Calculations on ZrTaPd4 (Cmmm) with r2SCAN yield an ε_2^inter(3 eV) of 21 and an ε_2^inter(5 eV) of 12. Calculations on inverse Heusler Mn2RhGa with r2SCAN yield an ε_2^inter(3 eV) of 17 and an ε_2^inter(5 eV) of 6.4. Calculations on orthorhombic YNi2Al10 (Cmcm) with r2SCAN yield an ε_2^inter(0.5 eV) of 138, an ε_2^inter(0.75 eV) of 87, an ε_2^inter(1 eV) of 62, an ε_2^inter(1.25 eV) of 50, an ε_2^inter(1.5 eV) of 41 and an ε_2^inter(2 eV) of 29. With r2SCAN, we obtain for tetragonal Y2Ir3AlSi4 (P-4m2) an ε_2^inter(3 eV) of 11 and an ε_2^inter(5 eV) of 8.3. With r2SCAN, we obtain for trigonal TiNb3Al2C2 (P3m1) an ε_2^inter(0.5 eV) of 48, an ε_2^inter(0.75 eV) of 29, an ε_2^inter(1 eV) of 26, an ε_2^inter(1.25 eV) of 25, an ε_2^inter(1.5 eV) of 22 and an ε_2^inter(2 eV) of 15. Calculations on Ni5AlSb (P4/mmm) with r2SCAN yield an ε_2^inter(0.5 eV) of 35, an ε_2^inter(0.75 eV) of 69, an ε_2^inter(1 eV) of 90, an ε_2^inter(1.25 eV) of 62, an ε_2^inter(1.5 eV) of 42 and an ε_2^inter(2 eV) of 20. Calculations on tetragonal Sr2Ag3Zn4Al (P-4m2) with r2SCAN yield an ε_2^inter(3 eV) of 4.5 and an ε_2^inter(5 eV) of 4.0. Calculations on orthorhombic Ca4Ga3Al (Pmm2) with r2SCAN yield an ε_2^inter(0.5 eV) of 11, an ε_2^inter(0.75 eV) of 13, an ε_2^inter(1 eV) of 16, an ε_2^inter(1.25 eV) of 22, an ε_2^inter(1.5 eV) of 25 and an ε_2^inter(2 eV) of 14. With r2SCAN, we obtain for orthorhombic Ba4Au3In (Pmm2) an ε_2^inter(3 eV) of 4.8 and an ε_2^inter(5 eV) of 5.6. Calculations on Ba2SmReO6 (Fm-3m) with r2SCAN yield an ε_2^inter(3 eV) of 0.24 and an ε_2^inter(5 eV) of 4.4. With r2SCAN, we obtain for Zr10Sn3Sb3 (P-62m) an ε_2^inter(0.5 eV) of 57, an ε_2^inter(0.75 eV) of 36, an ε_2^inter(1 eV) of 27, an ε_2^inter(1.25 eV) of 24, an ε_2^inter(1.5 eV) of 25 and an ε_2^inter(2 eV) of 18. Calculations on skutterudite SrRu4Sb12 with r2SCAN yield an ε_2^inter(3 eV) of 25 and an ε_2^inter(5 eV) of 10.